According to r²SCAN, Sr-doped antipolar orthorhombic Pbca Hf0.5Zr0.5O2 with 6.25% Sr on the cation sites and 3.12% charge-compensating O vacancies on the O sites (clamped to the polar phase's (111) plane at +2% biaxial strain, in its own lowest orientation, one quasi-random Hf15Zr15Sr2O62 cell) (remark: not checked against measurements) has an energy referenced to the polar Pca21 film of -7.1 meV per formula unit. At the HSE06 on r²SCAN+rVV10 geometries level, vacancy-compensated N-doped tetragonal HfO2 (P42/nmc), with N on 3.12% of anion sites and vacancies on 1.56% of O sites (clamped to the polar phase's (111) plane at +2% biaxial strain, in its own lowest orientation, Hf32O61N2 cell) (remark: the same calculation in r2SCAN+rVV10 missed its lab check; the tetragonal cell is distorted, and is tetragonal only on average) shows an energy referenced to the polar Pca21 film of 27.0 meV per formula unit. At the r²SCAN+rVV10 level, Zn-substituted polar orthorhombic Hf0.5Zr0.5O2 with Zn on 3.12% of cation sites and 1.56% of the O sites vacant to compensate it (clamped to the polar phase's (001) plane at +2% biaxial strain, in its own lowest orientation, one quasi-random Zr16Hf15ZnO63 cell) (remark: not checked against measurements) shows an energy referenced to the polar Pca21 film of -14.7 meV per formula unit. According to LDA, Gd-doped antipolar orthorhombic Pbca HfO2 with 6.25% Gd on the cation sites and 1.56% charge-compensating O vacancies on the O sites (clamped to the polar phase's (001) plane at -2% biaxial strain, in its own lowest orientation, one quasi-random Hf30Gd2O63 cell) (remark: not checked against measurements) has an energy referenced to the polar Pca21 film of -39.3 meV per formula unit. According to HSE06 on r²SCAN+rVV10 geometries, Mg-doped antipolar orthorhombic Pbca Hf0.5Zr0.5O2 with 6.25% Mg on the cation sites and 3.12% charge-compensating O vacancies on the O sites (clamped to the polar phase's (111) plane at 0% biaxial strain, in its own lowest orientation, one quasi-random Hf15Zr15Mg2O62 cell) (remark: not checked against measurements) has an energy referenced to the polar Pca21 film of -6.8 meV per formula unit. At the r²SCAN level, Ba-doped antipolar orthorhombic Pbca Hf0.5Zr0.5O2 with 6.25% Ba on the cation sites and 3.12% charge-compensating O vacancies on the O sites (clamped to the polar phase's (001) plane at 0% biaxial strain, in its own lowest orientation, one quasi-random Hf15Zr15Ba2O62 cell) (remark: not checked against measurements) shows an energy referenced to the polar Pca21 film of -22.1 meV per formula unit. At the r²SCAN+rVV10 level, In-substituted polar orthorhombic HfO2 with In on 6.25% of cation sites and 1.56% of the O sites vacant to compensate it (clamped to the polar phase's (111) plane at 0% biaxial strain, in its own lowest orientation, one quasi-random Hf30In2O63 cell) (remark: not checked against measurements) shows an energy referenced to the polar Pca21 film of 0.0 meV per formula unit. At the HSE06 on r²SCAN+rVV10 geometries level, monoclinic (P21/c) Hf0.5Zr0.5O2 with Mg on 3.12% of the cation sites and compensating vacancies on 1.56% of the O sites (clamped to the polar phase's (001) plane at +1% biaxial strain, in its own lowest orientation, one quasi-random Zr16Hf15MgO63 cell) (remark: not checked against measurements) shows an energy referenced to the polar Pca21 film of -58.1 meV per formula unit. At the r²SCAN+rVV10 level, tetragonal (P42/nmc) HfO2 with Y on 6.25% of the cation sites and compensating vacancies on 1.56% of the O sites (clamped to the polar phase's (001) plane at +2% biaxial strain, in its own lowest orientation, one quasi-random Hf30Y2O63 cell) (remark: this method missed its lab check; the tetragonal cell is distorted, and is tetragonal only on average) shows an energy referenced to the polar Pca21 film of 20.9 meV per formula unit. According to r²SCAN, tetragonal (P42/nmc) ZrO2 (clamped to the polar phase's (101) plane at 0% biaxial strain, in its own lowest orientation) (remark: the same calculation in r2SCAN+rVV10 missed its lab check) has an energy referenced to the polar Pca21 film of 31.5 meV per formula unit. According to LDA, monoclinic (P21/c) Hf0.5Zr0.5O2 with Ti on 12.5% of the cation sites (clamped to the polar phase's (001) plane at -2% biaxial strain, in its own lowest orientation, one quasi-random Hf14Zr14Ti4O64 cell) (remark: not checked against measurements) has an energy referenced to the polar Pca21 film of -42.7 meV per formula unit. At the LDA level, Ba-substituted m-phase Hf0.5Zr0.5O2 (P21/c) with a Ba cation fraction of 3.12% and a compensating O-vacancy fraction of 1.56% (clamped to the polar phase's (001) plane at -2% biaxial strain, in its own lowest orientation, one quasi-random Zr16Hf15BaO63 cell) (remark: not checked against measurements) shows an energy referenced to the polar Pca21 film of -17.1 meV per formula unit.